First-principles data

At the PBEsol on r2SCAN geometries level, substitutional V on the Ta site in amorphous Ta39Al14N47 (mean of the per-site values) (remark: not checked against measurements; a learned potential made the glass; sites were chosen for an easy hop of the host's atom) shows a binding energy of the solute–V_Ta pair at neighbouring sites (positive = bound) of -0.33 eV, a barrier to jump into a neighbouring Ta vacancy of 0.98 eV and an Ea(vacancy hop) − Ea(Ta self-hop), from barrier difference minus vacancy binding of -0.20 eV. According to RPBE on r2SCAN geometries, substitutional Pt on the Ta site in amorphous Ru37Ta37N26 (mean of the per-site values) (remark: not checked against measurements; a learned potential made the glass; only 2 sites gave a value; sites were chosen for an easy hop of the host's atom) has a binding energy of the solute–V_Ta pair at neighbouring sites (positive = bound) of -0.19 eV, a barrier to jump into a neighbouring Ta vacancy of 0.67 eV and an Ea(vacancy hop) − Ea(Ta self-hop), from barrier difference minus vacancy binding of -0.64 eV. According to r²SCAN, substitutional Mg on the Ta site in amorphous Ta39Al14N47 (mean of the per-site values) (remark: not checked against measurements; a learned potential made the glass; sites were chosen for an easy hop of the host's atom) has a binding energy of the solute–V_Ta pair at neighbouring sites (positive = bound) of -0.25 eV. At the r²SCAN level, substitutional Be on the Ta site in amorphous Ni50Ta50 (mean of the per-site values) (remark: not checked against measurements; a learned potential made the glass; some hops differ from the host atom's; only 2 sites gave a value; sites were chosen for an easy hop of the host's atom) shows a binding energy of the solute–V_Ta pair at neighbouring sites (positive = bound) of -0.43 eV.